Simulation summary

Compound	Space group	Case	Theory	Remark	Result	experimental value
InBiSe	#11	-	HSE06+D3(BJ)	-	formation energy from the elements -0.3 eV atom⁻¹	-
TaPd	#129	under uniaxial strain of +1.6% in the [100] direction	HISS	-	calculated bandgap 0.0 eV	-
D1a WNi4	-	-	TM	-	calculated bandgap 0.0 eV	-
rocksalt ZrC	-	+2% [111] uniaxial strain, lateral dimensions fixed	CHGNet 0.3.0 (machine-learned potential)	without LO-TO splitting	maximum zone-center phonon frequency (no LO-TO splitting) 247 cm^-1	unstrained ZrC (Fm-3m): zone-centre TO phonon = 13 THz, or 434 cm⁻¹ (zone-centre optical mode, TO and LO not distinguished)
Ti4CoPd	#123	-	r²SCAN+SOC	-	electronic DOS in a window of about ±0.2 eV centered on the Fermi energy 0.647 states/eV per atom; maximum local spin moment 1.133 μB; largest single-atom μ_orb (magnitude) 0.034 μB	-
Pt2B	#58	-	HISS	-	cell volume per atom 13 A^3/atom	-
PtAu2Zn	P4mm	on the lattice of NiAu2Zn	DFT (PBEsol)	-	ρλ product along [001] 9.351 10⁻¹⁶ Ω m²	-
Cu4LiI5	#166	-	PET-OMat-S (machine-learned potential)	-	lowest zone-center optical phonon frequency (negative if imaginary) -31.43 cm^-1	-
Ba2Ag5BiSe5S	#8	-	PET-MAD-S 1.6+D3(BJ) (machine-learned potential)	-	transverse wave speed cT in a polycrystalline solid 1.684 km s⁻¹; Debye temperature from elastic constants 191.6 K	-
Hf2ZrTiS4Se4	#1	-	HSE06+D3(BJ)	doubtful	me* 0.50 mₑ	-
Cs2LiInF6	#164	sheared by +1.5% between the [11-20] and [0001] axes	hybrid DFT (HSE06)	-	average nearest-neighbour interatomic distance 2.289 angstrom; minimum first-shell distance around Cs 3.156 angstrom; d_max from Cs to its first coordination shell 3.235 angstrom	-
Fe2Co3Ge	P-3m1	-2% uniaxial strain along [0001]	DFT (r2SCAN)	-	a-axis lattice constant 4.045 angstrom; unit cell dimension c 4.853 angstrom; ρ 8.720 g/cm³; average nearest-neighbour interatomic distance 2.414 angstrom; minimum first-shell distance around Fe 2.408 angstrom; d_max from Fe to its first coordination shell 2.855 angstrom	-
L11 PtCu	#166	-	MEAM (force field)	-	cell volume per atom 14 A^3/atom	-
CsRbV2N4	#216	under uniaxial strain of -1% in the [110] direction	AM05	-	cell volume per atom 18 A^3/atom	-
Mo4Pt3Cu	#35	-	DFT (PBEsol)	-	Debye temperature from elastic constants 401.4 K	-
Sn3Ge8Pb	#156	(11-20) in-plane biaxial strain of -0.75%	DFT (r2SCAN)	-	calculated bandgap 0.0 eV	-
rhombohedral BiFeO3	#161	+2% biaxial strain parallel to (10-10), zero out-of-plane strain	DFT (PBEsol)	without LO-TO splitting	maximum zone-center phonon frequency (no LO-TO splitting) 543 cm^-1	unstrained BiFeO3 (rhombohedral R3c): highest zone-centre phonon = 525 cm⁻¹ (bulk sample, E mode, Raman spectroscopy)
ordered ZnS0.75Te0.25	#8	-	GW (G₀W₀@r²SCAN)	-	calculated bandgap 2.2 eV	-
La3Ge	#221	in the unit cell of La3Sn	DFT (r2SCAN)	-	electronic DOS in a window of about ±0.2 eV centered on the Fermi energy 1.297 states/eV per atom; orientationally averaged unscreened plasma frequency 4.358 eV; orientationally averaged ρλ figure of merit 10.90 10⁻¹⁶ Ω m²	-
LaTeF	#194	-	hybrid DFT (HSE06)	-	calculated Eg (direct) 1.657 eV	-
AuPO4	#15	-	SevenNet-0 (machine-learned potential)	-	formation energy from the elements -1.3 eV atom⁻¹	-
BePb3STe3	R3m	-	DFT (PBEsol)	without LO-TO splitting	maximum zone-center phonon frequency (no LO-TO splitting) 574 cm^-1	-
Pd6InSb	#187	-	PET-OMat-S (machine-learned potential)	-	Hill shear modulus 41.47 GPa; Young's modulus E in the Hill approximation 113.6 GPa; elastic constant C11 211.0 GPa; elastic constant C12 113.9 GPa; elastic constant C13 106.1 GPa; elastic constant C33 233.7 GPa	-
LaRu2Si2N	I4/mmm	-	hybrid DFT (HSE06)	-	cell volume per atom 16 A^3/atom	-
Li2CuVS3Se	#8	-	MACE-MPA-0 (machine-learned potential)	-	Hill shear modulus 9.42 GPa; Young's modulus E in the Hill approximation 23.58 GPa; maximum zone-centre vibrational frequency of the computational cell 464.5 cm^-1; enthalpy of mixing ΔH_mix from the R3m end members Cu3VS3Se and Li3VS3Se 14.30 meV/atom; Poisson's ratio from the Hill-averaged bulk and shear moduli 0.251; speed of sound (longitudinal, polycrystalline) 3.378 km s⁻¹	-
BaCuSn	#44	in the unit cell of BaAgSn	hybrid DFT (HSE06)	-	electronic DOS in a window of about ±0.2 eV centered on the Fermi energy 0.143 states/eV per atom	-
CrNi2PtN	#123	-	PET-OMat-S (machine-learned potential)	-	maximum zone-centre vibrational frequency of the computational cell 649.8 cm^-1	-
InGa3Sb2As2	#6	-	DFT (r2SCAN)	-	Sb–neighbour distance averaged over the 4 closest atoms 2.680 angstrom; As–neighbour distance averaged over the 4 closest atoms 2.535 angstrom	-
K3H2F	#164	-	vdW-DF-cx	-	Hill shear modulus 13.42 GPa; Young's modulus E in the Hill approximation 32.37 GPa; elastic constant C11 35.83 GPa; elastic constant C12 8.65 GPa; elastic constant C13 10.76 GPa	-
NiZrF6	#225	(001) in-plane biaxial strain of +1.5%	hybrid DFT (HSE06)	-	ρ 3.312 g/cm³; average nearest-neighbour interatomic distance 2.006 angstrom; minimum first-shell distance around Zr 2.006 angstrom; d_max from Zr to its first coordination shell 2.020 angstrom; lattice strain Δd/d0 of the (001) planes -0.411 %	-
B3N2As	#119	-	hybrid DFT (HSE06)	-	calculated bandgap 1.7 eV	-
Y2AuCu	#38	-	hybrid DFT (HSE06)	-	electronic DOS in a window of about ±0.2 eV centered on the Fermi energy 0.707 states/eV per atom; average electron speed at the Fermi level 3.621 10⁵ m/s	-